First-principles data

## amorphous In-Ga oxide (In:Ga = 1:5), In atom (with a share of the trapped electrons; neighbours O at 2.23, 2.43, 2.44 and 2.44 Å; nearest metal Ga at 3.04 Å; 2.01 Å from the defect) at an O vacancy holding one H (charge -1; as H on metal; the missing O was bonded to 1 In and 2 Ga; nearest metals Ga at 1.9 Å, In at 2.0 Å, Ga at 2.4 Å, Ga at 3.4 Å and Ga at 3.6 Å)
r2SCAN meta-GGA results
remark: a learned potential made the glass; metals trap two of the electrons, and in HSE06 such forms are almost never as stable as charge +1
s-electron gain inside the atomic sphere vs. the same atom with no defect: 0.35

## a-InGaZnO4 cooled at a rate of 3 × 10¹² K/s, Ga atom (bonded to 4 O; 2.47 Å from the defect) at an O vacancy holding one H (charge -1; as H on metal; the missing O was bonded to 3 In; nearest metals In at 1.9 Å, In at 1.9 Å, In at 2.0 Å, Zn at 2.9 Å and Ga at 3.5 Å)
LAK on r²SCAN geometries results
remark: such values missed their lab check; a learned potential made the glass; metals trap two of the electrons, and in HSE06 such forms are almost never as stable as charge +1; includes a lasting rearrangement of the glass
⁷¹Ga C_Q: 27.1 MHz

## Cu2O(100) surface bearing 5.6 bridging OH groups per nm², representing the native oxide of copper, reaction O-H* + Hf(NMe2)4 → O-Hf(NMe2)3* + HNMe2 (Hf(NMe2)4 = tetrakis(dimethylamido)hafnium) at a full inhibitor layer of aniline (bound by aniline + OH* → C6H6N* + H2O; 4.2 per nm²), less one molecule per cell,, 1.43 nm² slab cell, gas phase at 10 Pa
transition-state theory on rev-vdW-DF2//r²SCAN+rVV10 results
remark: not checked against measurements; with estimated vibrations
log10(r_net / s⁻¹) per site at 150 °C, competing reactions neglected: -17.7
log10(r_net / s⁻¹) per site at 250 °C, competing reactions neglected: -15.5
log10(r_net / s⁻¹) per site at 350 °C, competing reactions neglected: -14.1

## Ru(C6H6)(chd) adsorbed on Ru(10-15) precovered with 11.8 H per nm², 1.69 nm² cell, chd: 1,3-cyclohexadiene
optB88-vdW//rev-vdW-DF2 results
remark: the same calculation in rev-vdW-DF2 missed its lab check on clean surfaces
surface binding energy of the adsorbate, E_b (negative if bound): -2.35 eV

## C interstitial at SiO2/4H-SiC interfaces on the two polar faces, interface 2 between 4H-SiC (C face, (000-1)) and amorphous SiO2, 2.2 Å into the SiO2, bonded to 2 O + 1 Si at charge +2, to 1 O + 2 Si at charge -2
HSE06 hybrid DFT results
remark: one site in one model; includes a wider rearrangement of the stack; this method missed its lab check
trap energy E_T − E_V for the +2/0 transition, with E_V of 4H-SiC: 0.73 eV
E_C − ε(+2/0) of 4H-SiC: 2.41 eV
Fermi level above the amorphous SiO2 VBM at which charge states +2 and 0 have equal formation energy: 3.00 eV
E_CBM(a-SiO2) − ε(+2/0): 4.48 eV
trap energy E_T − E_V for the 0/-1 transition, with E_V of 4H-SiC: 3.04 eV
E_C − ε(0/-1) of 4H-SiC: 0.09 eV

## 4H-silicon carbide [P63mc, no. 186], fluorine replacing carbon next to nitrogen replacing carbon, 4H polytype, charge +1, spin 1/2, on the hexagonal site of C and the quasi-cubic site of C, about C1 symmetry, nucleus: Si with 3 C at 1.87 to 1.99 Å, 3.11 Å from the atom with the most spin
HSE06 hybrid DFT results
remark: this charge is never the stable one; rough, as it's sensitive to the k-mesh; the isotropic part lacks core polarization
weakest principal silicon-29 hyperfine coupling: 34.3 MHz
middle principal silicon-29 HFC value by magnitude: 44.3 MHz
largest-magnitude principal component of A(²⁹Si): 53.2 MHz

## indium gallium oxide (amorphous, 1 In per 1 Ga), metal with a share of the trapped electrons at an O vacancy (charge 0)
HSE06 ΔSCF on r²SCAN geometries results
remark: not checked against measurements; a learned potential made the glass; some sites may ionize in a larger cell; some sites aren't minima in HSE06; some sites include a lasting rearrangement of the glass
mean shift in Ga 2p core-electron binding energy (ΔCEBE) across 14 sites where the atom is gallium, measured from that element's average in the defect-free film: -0.47 eV
minimum Ga 2p core-level shift (CLS) across 14 Ga sites, referenced to the mean Ga binding energy in the defect-free film: -1.11 eV
Ga 2p chemical shift with respect to the average Ga 2p binding energy in the defect-free film, highest of 14 sites where that atom is gallium: -0.18 eV
site-to-site variation (1σ) in the Ga 2p core-level shift across the 14 sites where the atom in question is Ga: 0.28 eV
avg. ΔBE(Ga 2p) (11 sites bonded to 3 O, vs. mean Ga BE of the defect-free film): -0.44 eV
avg. ΔBE(Ga 2p) (3 sites bonded to 4 O, vs. mean Ga BE of the defect-free film): -0.59 eV

## F at the Σ11 (113)[1-10] symmetric tilt grain boundary in fcc Ir, 1.17 solute atoms per nm²
RPBE results
remark: the same calculation in r2SCAN missed its lab check
E_seg at the most stable site (reference: most stable site in bulk Ir, negative = bound): -1.08 eV

## single S impurity on a subsurface Ni site 4.0 Å deep in ferromagnetic Ni(111)
r²SCAN+rVV10 on rescaled rev-vdW-DF2 geometries results
remark: the same calculation in rev-vdW-DF2 missed its lab check on pure metals
substitution energy E_sub with μ_S = E(H2S) − E(H2) in the gas phase and μ_Ni from FM bulk Ni: 0.54 eV

## SiO2 (amorphous, Si-CH3 surface density 4.1/nm²), HfCl4 adsorbed, 1.45 nm² slab cell, gas phase at 10 Pa
transition-state theory on ωB97M-V//r²SCAN+rVV10 results
remark: not checked against measurements; one patch of a glass that a learned potential made; the slab may have a lower form
common logarithm of the fraction of sites occupied by the intact molecule at equilibrium at 250 °C, disregarding reactions: -3.3

## Si-Cl bond breaking in SiH3-Cl (etch species: OH⁻, solvent: water), direct mechanism with no adduct intermediate, 3 additional explicit waters, etchant concentration 1 mol/L
B3LYP-D4/C-PCM results
remark: this method missed its lab check; rough, as its top isn't a saddle
Gibbs free energy at 25 °C of the upper point relative to the lower point (points taken from the ωB97M-V barrier): 35.4 kJ/mol

## clean W(110) single-crystal surface, ordered monolayer of the thiol C7H8S (R-SH → RS* + ½ H2, R = benzyl), molecules packed at 4.72 per nm², 2 to a cell
optB88-vdW on rev-vdW-DF2 geometries results
remark: not checked against measurements; noisy by about 0.05 eV
work function of the surface without the monolayer: 5.06 eV

## gas-phase dissociative electron attachment e⁻ + SiF3(OEt) → SiF3⁻ + OEt
ωB97M-V//ωB97X-D3(BJ) results
remark: not checked against measurements; a structure keeps a stray imaginary mode
thermochemical onset at 0 K: 2.84 eV

## reaction MoOClI(g) + e⁻ → MoOI(g) + Cl⁻(g)
CCSD(T)//ωB97X-D3(BJ) results
remark: not checked against measurements; some of this molecule's thresholds have a large triples correction
thermochemical onset at 0 K: 0.88 eV

## gaseous CClBr2, name: dibromochloromethyl radical
PBE0-D3(BJ)//ωB97X-D3(BJ) results
AIE: 7.90 eV

## titanium disilicide [Fddd, no. 70], Si-site S at a (001) planar stacking fault (SF), shift vector 1/4[110], axes chosen so that b is shortest, a intermediate and c longest
r2SCAN meta-GGA results
remark: not checked against measurements
segregation energy at the site closest to the fault plane (negative = bound): -0.164 eV